RuPb2 [P4/mmm] by PBEsol+DMFT => maximum PM-phase persistent d-shell moment 0.153 Bohr magnetons, max. d-shell μ_inst 1.490 Bohr magnetons, mass enhancement m*/m 1.125
Sc4RuCo3 [P4/mmm, #123] by PBEsol+DMFT => maximum PM-phase persistent d-shell moment 0.160 Bohr magnetons, max. d-shell μ_inst 1.419 Bohr magnetons, mass enhancement m*/m 1.291
Cr2TaZrC4 [P2/m, #10] by PBEsol+DMFT (remark: not the ground state) => maximum PM-phase persistent d-shell moment 1.544 Bohr magnetons, max. d-shell μ_inst 2.378 Bohr magnetons, mass enhancement m*/m 2.975
Mn5Si2Al [I4/mmm, #139] by PBEsol+DMFT => maximum PM-phase persistent d-shell moment 2.244 Bohr magnetons, max. d-shell μ_inst 2.739 Bohr magnetons
Ag3CuBr8 [R-3m], at 1 GPa by PBEsol+DMFT => maximum PM-phase persistent d-shell moment 0.002 Bohr magnetons, max. d-shell μ_inst 0.215 Bohr magnetons, mass enhancement m*/m 1.000
MgCoAu2B [P4/mmm, #123], cell parameters taken from MgCoCu2B by PBEsol+DMFT => maximum PM-phase persistent d-shell moment 0.372 Bohr magnetons, max. d-shell μ_inst 1.338 Bohr magnetons, mass enhancement m*/m 1.511
Ti2Ag5 [I4/mmm, #139] by PBEsol+DMFT => maximum PM-phase persistent d-shell moment 0.088 Bohr magnetons, max. d-shell μ_inst 1.669 Bohr magnetons, mass enhancement m*/m 1.098
Co3Pt2PdNi2 [Pmmm], +2.4% uniaxial strain along [001] by PBEsol+DMFT => maximum PM-phase persistent d-shell moment 1.571 Bohr magnetons, max. d-shell μ_inst 1.890 Bohr magnetons, mass enhancement m*/m 3.860